Calculated properties

When the Hf<sub>La</sub>–O<sub>i</sub> complex in hexagonal La<sub>2</sub>O<sub>3</sub> (charge 0, spin 1/2, about Cs symmetry, nucleus: La with 7 O at 2.37 to 2.71 Å, 2.56 Å from the atom with the most spin, mean of 2 alike) is calculated with DD-PBE0 on HSE06 geometries (remark: this charge is never the stable one; the isotropic part lacks core polarization), the isotropic ¹³⁹La hyperfine coupling a is -10.9 MHz and the axial ¹³⁹La hyperfine coupling b (A∥ = a + 2b) is 1.18 MHz.

We ran a collision-limit estimate on ωB97M(2)//PBE0-D3(BJ) on the gas-phase reaction W(PF3)3 → W(PF3)2 + PF3 (remark: not checked against measurements) and found that its log10 of an upper bound on the high-pressure rate constant in s⁻¹ (200 °C) is -11.3, its log10 of an upper bound on the high-pressure rate constant in s⁻¹ (300 °C) is -5.7 and its log10 of an upper bound on the high-pressure rate constant in s⁻¹ (400 °C) is -1.8.

When the band of the antisymmetric C-H stretch of CH3 bonded to O (4 modes per cell) at the reacting site after the step O-Hf(OMe)3* + H2O → O-Hf(OH)(OMe)2* + MeOH (earlier: Hf(OMe)4 monomer binds at O-H and loses OMe as MeOH) on α-cristobalite SiO<sub>2</sub>(101) surface with 4.9 single silanol groups per nm² (1.6 nm² per periodic cell) is calculated with rev-vdW-DF2 (remark: not checked against measurements; the product may have lower forms), the infrared intensity (per cell, field normal to the surface) is 25 km/mol.

We ran r2SCAN-D4//ωB97X-D3(BJ) on the gas-phase addition pathway from RuOF<sub>4</sub> + SiH<sub>4</sub> to RuH(SiH<sub>3</sub>O)F<sub>4</sub> (remark: not checked against measurements; spin-contaminated; a species has a lower, rearranged form) and found that its reaction enthalpy at 298 K is 26.6 kJ/mol.

When the reaction NH3* → NH2* + H* on Rh(211) precovered with 1.7 (Cp) per nm² (1.78 nm² cell) is calculated with r2SCAN+rVV10//rev-vdW-DF2 (remark: the same calculation in rev-vdW-DF2 missed its lab check on clean surfaces' barriers; the search may have missed a lower arrangement of the layer; the slab's lower magnetic state isn't used), the activation barrier from the adsorbed reactant is 0.81 eV and the reverse activation barrier from the separately adsorbed products is 1.40 eV.

We ran r2SCAN+rVV10 on an unsupported (100) thin film of polar orthorhombic HfO<sub>2</sub> (space group Pmn21) with a thickness of 8 metal-atom layers (indexing cell 3.4 Å × 5.1 Å × 3.8 Å, H<sub>2</sub>O uptake of 2 per 39 Å² per side) (remark: not checked against measurements; sensitive to the arrangement of H; the k-mesh can miss a band edge) and found that its ionisation energy (mean of both faces) is 7.00 eV, its electron affinity (mean of both faces) is 2.52 eV and its theoretical band gap (counting any surface states) is 4.47 eV.

We ran DFT-r2SCAN on TiSi<sub>2</sub> (001) [Cmcm, #63] (C49 structure, axes a < c < b, 17.8 Å slab, relaxed in the 1×1 cell, cut between atomic planes 1.78 Å apart, with Ti and Si outermost on both sides, for the Ti atom 0.19 Å below the outermost atom) and found that its outward displacement from the bulk site is -0.09 Å, its lateral displacement from the bulk site is 0.02 Å, its Bader charge is 1.25 e and its shortest Ti-Si distance is 2.52 Å.

When the reaction TiBr4* → TiBr3* + Br* on Al-terminated γ-TiAl(110) precovered with 3.7 CH3CH(CH2)CH3 per nm² (slab cell with a surface area of 1.37 nm²) is calculated with harmonic transition-state theory on r2SCAN+rVV10//rev-vdW-DF2 (remark: the same calculation in rev-vdW-DF2 missed its lab check on clean surfaces' barriers; the surface itself rearranges; the energy of spin polarization is rev-vdW-DF2's; the program warned about an electronic state; an adsorbed state may be short-lived; the layer rearranges into a higher form than its reference, and a lower one may exist; may include a further rebuilding of the surface; getting through the layer probably has a higher barrier; no saddle, as the path falls straight to the products; the slab's lower magnetic state isn't used; may be too fast, as any rise to the separated fragments isn't counted), the log10 of the forward rate constant in s⁻¹ (200 °C) is 11.3, the log10 of the forward rate constant in s⁻¹ (300 °C) is 11.3 and the log10 of the forward rate constant in s⁻¹ (400 °C) is 11.3.

We ran HSE06-D3(BJ)//r2SCAN+rVV10 on the reaction Zn(C2H5)2(g) + H* → ZnC2H5* + C2H6(g) (exchange with a surface group; the molecule's C atom bonds to the surface group's H atom, and the rest of the molecule stays on the surface) at a surface P atom on H-passivated GaP(001) 2×2 surface (one H on every surface dimer, 1.18 nm² simulation cell) (remark: its k-points omit Γ, so the gap may be too wide) and found that its lowest unoccupied level of the slab (after the step, with any gaseous product gone, relative to vacuum) is -2.71 eV.

When the gas-phase reaction In(CF3)Cl2 → In(CF3)Cl + Cl is calculated with a collision-limit estimate on ωB97M(2)//PBE0-D3(BJ) (remark: not checked against measurements), the log10 of an upper bound on the high-pressure rate constant in s⁻¹ (200 °C) is -23.4, the log10 of an upper bound on the high-pressure rate constant in s⁻¹ (300 °C) is -16.3 and the log10 of an upper bound on the high-pressure rate constant in s⁻¹ (400 °C) is -11.3.

We ran RPBE//rev-vdW-DF2 on the reaction RuCp2* → Ru(cyclo[CCHCHCHCH])(Cp)* + H* on Ru(10-15) precovered with 8.9 CO per nm² (slab cell with a surface area of 1.69 nm²) (remark: it binds differently on the clean surface) and found that its energy of the transition state less that on the clean surface, both relative to the gas is 4.57 eV.

We ran DFT-HSE06 on C on Si's site next to Mg on Si's site in 4H-SiC [P63mc] (4H polytype, charge 0, spin 1, on the hexagonal site of Si and the quasi-cubic site of Si, about C1 symmetry, nucleus: Si with 4 C at 1.82 to 1.89 Å, 1.86 Å from the atom with the most spin) (remark: the ground state is unsure; the isotropic part lacks core polarization) and found that its principal ²⁹Si hyperfine value (smallest in size) is 20.0 MHz, its principal ²⁹Si hyperfine value (middle in size) is 20.2 MHz and its principal ²⁹Si hyperfine value (largest in size) is 21.1 MHz.

When an ordered monolayer of the phosphonic acid C12H27O3P (R-PO(OH)2 → RPO3H* + ½ H2, R = dodecyl) on unpassivated θ-TaN(0001), Ta-terminated (molecules packed at 3.36 per nm², 1 to a cell) is calculated with r2SCAN+rVV10 on rev-vdW-DF2 geometries (remark: not checked against measurements), the work function of the uncoated surface is 5.25 eV.

When Te on O's site in bixbyite In2O3 [Ia-3] (net spin 0 μB at charge +4 and 1 μB at charge +3) is calculated with DFT-r2SCAN (remark: it has rearranged away from the named sites; one charge is never the lowest (negative U); from an extrapolated curve; such barriers missed their lab check, and real ones can be far lower), the classical capture barrier from the configuration-coordinate curves (electron capture at charge +4) is 0.05 eV and the Marcus capture barrier (electron capture at charge +4) is 0.06 eV.

When a C atom (in C2H6AlO; bonded to 3 H and O) of the adsorbed product of the step O-AlMe2* + H2O2 → O-AlMe(OMe)* + H2O (earlier: AlMe3 monomer binds at O-H and loses Me as CH4) on hydroxylated α-Al2O3(0001), with 15.3 bridging OH per nm² (coverage 0.73 per nm²) is calculated with r2SCAN on r2SCAN+rVV10 geometries (remark: the product may have lower forms), the Bader charge of C (ground state) is 0.59 e, the Bader charge of C (with the core hole, counting its charge) is -0.54 e and the adsorbate's gain of Bader electrons with the core hole (which overstates the charge transfer) is 0.09.

When a ferroelectric Pca2_1 Hf<sub>0.5</sub>Zr<sub>0.5</sub>O<sub>2</sub>(001) film sandwiched between Ta-terminated TaN(111) electrodes under short-circuit conditions (8 cation planes thick, ordered alloy, rock-salt TaN strained to fit the film, abrupt single-domain model, polarization counted from cubic fluorite, with 1/2 O removed and 1/2 N added for each outermost cation at its top interface, polarized away from the top interface) is calculated with r2SCAN+rVV10 (remark: the same calculation in HSE06 missed its lab check; an electrode reconstructed), the electron barrier (interface that the polarization points away from) is 1.36 eV, the electron barrier (interface that the polarization points toward) is 1.85 eV, the hole barrier (interface that the polarization points away from) is 3.26 eV and the hole barrier (interface that the polarization points toward) is 2.77 eV.

We ran DFT-HSE06 on the Os<sub>Mg</sub> defect in MgO (charge +3, spin 3/2, about Oh symmetry, nucleus: O with 1 Os at 1.96 Å and 5 Mg at 2.17 to 2.33 Å, 1.96 Å from the atom with the most spin, mean of 6 alike) and found that its isotropic ¹⁷O hyperfine coupling a is -3.47 MHz, its axial ¹⁷O hyperfine coupling b (A∥ = a + 2b) is 4.30 MHz, its quadrupole coupling eQVzz/h of ¹⁷O is -4.04 MHz, its field-gradient asymmetry η is 0.00, its net spin on the atom (in its Voronoi cell) is 0.141 electrons and its net s spin on the atom (in its PAW sphere) is 0.002 electrons.

We ran rev-vdW-DF2 on an ordered monolayer of the carboxylic acid C13H23F3O2 (R-COOH → RCOO* + ½ H2, R = 12,12,12-trifluorododecyl) on bare Ta(110) surface (molecules packed at 4.35 per nm², 1 to a cell) (remark: a carboxylate has bent over, and binds through its carbon too) and found that its number of gauche bonds in the tails is 0 per cell, its mean number of bonds to the surface is 9 per molecule, its mean bond length from the molecule's O to the surface's Ta is 2.32 Å and its mean bond length from the molecule's C to the surface's Ta is 2.50 Å.

We ran DFT-r2SCAN on a single Cl atom inserted into amorphous W<sub>64</sub>B<sub>20</sub>N<sub>16</sub> (in one cell, at the most stable site, with nearby atoms W 2.40, W 2.47, W 2.48, N 2.72, W 2.77 Å away) (remark: a most stable site has a host atom moved to another place, and a lower one may have been missed; a learned potential made the glass) and found that its vibrational frequency of Cl in the fixed host (lowest of three modes) is 205 cm⁻¹, its vibrational frequency of Cl in the fixed host (middle of three modes) is 298 cm⁻¹ and its vibrational frequency of Cl in the fixed host (highest of three modes) is 374 cm⁻¹.

When Cu(P(CH3)3)Cp adsorbed on Al-terminated θ-CuAl2(001) precovered with 3.3 (Cp) per nm² (1.83 nm² cell) is calculated with rev-vdW-DF2 (remark: this method missed its lab check on clean surfaces; the search may have missed a lower arrangement of the layer), the formation energy (against Cu(P(CH3)3)Cp(g)) is -0.71 eV.

We ran binary-encounter-Bethe (BEB) theory on G0W0 levels//ωB97X-D3(BJ) on gaseous WO2(NH2)2 (name: diamidodioxotungsten) (remark: not checked against measurements) and found that its total electron-impact ionization cross section at 12 eV is 0.340 Å², its total electron-impact ionization cross section at 15 eV is 1.65 Å², its total electron-impact ionization cross section at 20 eV is 4.44 Å², its total electron-impact ionization cross section at 30 eV is 8.45 Å², its total electron-impact ionization cross section at 50 eV is 12.1 Å² and its total electron-impact ionization cross section at 70 eV is 13.2 Å².

When trisilylamine adsorbed on chlorinated rutile TiO2(110), with 2.6 terminal Cl and 2.6 bridging Cl per nm² (adsorbed without dissociation, 0.87/nm²) is calculated with HSE06-D3//r2SCAN+rVV10 (remark: not checked against measurements; depends on the slab's thickness; at best metastable, as a reacted form is lower in r2SCAN+rVV10), the adsorption energy (negative if bound) is -1.26 eV.

We ran DFT-r2SCAN on polar orthorhombic (Pca21) ZrO<sub>2</sub> with Y on 6.25% of the cation sites and W on 3.12% of the cation sites (no applied stress, random alloy modelled by one Zr<sub>29</sub>Y<sub>2</sub>WO<sub>64</sub> SQS, single-domain, axis convention: 1 the longest axis, 3 parallel to P on the fluorite-referenced branch) (remark: not checked against measurements) and found that its elastic constant C44 is 83 GPa, its elastic constant C55 is 77 GPa and its elastic constant C66 is 114 GPa.

When an O atom (bonded to 3 In and 1 Ga; 3.38 Å from the defect) at an O vacancy with one H 4.1 Å away (charge -1; as H on metal; the missing O was bonded to 2 Ga and 1 Zn; the metals nearest to the vacant site are In at 2.0 Å, In at 2.1 Å, In at 2.4 Å, Ga at 2.8 Å and Ga at 3.5 Å) in InGaZnO<sub>4</sub> in the amorphous state is calculated with DFT-r2SCAN (remark: such values missed their lab check; a learned potential made the glass; it may ionize in a larger cell; metals trap two of the electrons, and in HSE06 such forms are almost never as stable as charge +1), the quadrupole coupling C_Q of ¹⁷O is -2.39 MHz and the field-gradient asymmetry η is 0.83.

When the reaction CHCHCH* → C2H2* + CH* on Co(0001) is calculated with optB88-vdW//rev-vdW-DF2 (remark: not checked against measurements), the reaction energy (each species adsorbed separately) is -0.28 eV.

When MoI<sub>4</sub>(ads) on Al-precovered Mo(110) with an Al areal density of 14.3 × 10^14 cm⁻² (slab cell with a surface area of 1.12 nm²) is calculated with r2SCAN+rVV10//rev-vdW-DF2 (remark: the same calculation in rev-vdW-DF2 missed its lab check on clean surfaces), the adsorption energy (negative if bound) is -4.57 eV.

When the solid-to-gas conversion of 1/2 Mn₂(C₈H₂₀O₄Sb)₄ into MnC₁₆H₄₀O₈Sb₂ (crystal of discrete molecules packed in P1̄, 1 f.u. in the primitive cell) is calculated with r2SCAN+rVV10//rev-vdW-DF2 (remark: the same calculation in rev-vdW-DF2 missed its lab check on differences between like compounds), the static sublimation energy (no vibrations) is 221.0 kJ/mol and the sublimation enthalpy at 298 K (estimated as the static energy minus 2RT) is 216.1 kJ/mol.

We ran r2SCAN+rVV10//rev-vdW-DF2 on the reaction CO* → C* + O* on Si-terminated NiSi2(111) precovered with 7.8 CO per nm² (slab cell with a surface area of 1.15 nm²) (remark: the same calculation in rev-vdW-DF2 missed its lab check on clean surfaces' barriers; the layer has a lower arrangement that the search missed; the surface itself rearranges; the layer is metastable) and found that its energy of the transition state relative to the gas-phase reactant is 1.00 eV and its energy of the transition state less that on the clean surface, both relative to the gas is -0.44 eV.

We ran PW6B95-D3(BJ)//ωB97X-D3(BJ) on the gas-phase oxidative addition RhCl3 + CH4 → RhH(CH3)Cl3 (remark: the same calculation in ωB97M-V missed its lab check on activation energies; a ground state's spin is unsure; a lower saddle may exist) and found that its activation enthalpy at 298 K (from separated reactants, triplet path) is 108.9 kJ/mol.

When the Zn<sub>Al</sub>–Zn<sub>Al</sub> complex in AlN (ground-state configuration in each charge state) is calculated with DFT-HSE06 (remark: the spin is unsure; its two charges lie on unlike sites or axes; not checked against measurements), the transition level above valence band (+1/0) is 0.29 eV, the pressure coefficient of the transition level's height above the valence band (+1/0) is 2 meV/GPa and the pressure coefficient of the transition level's depth below the conduction band (+1/0) is 42 meV/GPa.

We ran PBEsol on HSE06 geometries on the B<sub>N</sub> defect in zinc-blende BN (charge -1, spin 1/2, about C3v symmetry, nucleus: N with 4 B at 1.56 Å, 5.18 Å from the atom with the most spin, mean of 3 alike) and found that its isotropic ¹⁴N hyperfine coupling a is 0.99 MHz, its axial ¹⁴N hyperfine coupling b (A∥ = a + 2b) is 0.31 MHz, its quadrupole coupling eQVzz/h of ¹⁴N is -0.04 MHz and its net spin on the atom (in its Voronoi cell) is 0.004 electrons.

When the reaction O-H* + O-Ta(NMe2)4* → (O)2Ta(NMe2)3* + HNMe2 (later ligand exchange; following O-H* + Ta(NMe2)5 → O-Ta(NMe2)4* + HNMe2; the grafted Ta is bonded to two O of the surface) on hydroxylated monoclinic ZrO2(001), with 7.5 bridging OH per nm² (1.07 nm² cell) is calculated with r2SCAN+rVV10 (remark: charges from the smooth valence density), the Bader charge of the reacting Zr atom at the transition state is 2.66 e, the Bader charge of the reacting O atom at the transition state is -1.35 e, the Bader charge of the reacting H atom at the transition state is 0.62 e, the Bader charge of the reacting Ta atom at the transition state is 2.73 e and the Bader charge of the reacting N atom at the transition state is -1.26 e.